DFT results

According to r2SCAN+U, monoclinic Mn2MoO4 (C2/c) has a theoretical density of 5.24 g/cm^3.
According to HSE, tetragonal terbium orthoniobate (TbNbO4) (I4_1/amd) (remark: 4f levels left out) has a calculated band gap of 5.79 eV.
At the r²SCAN level, PaPt3 (P63/mmc) shows a shear modulus μ of 62 GPa and a Young's modulus of 169 GPa.
At the r²SCAN level, cubic Ti2MnCo (Fm-3m) (without spin polarization) shows a heat of formation of -0.26 eV per atom.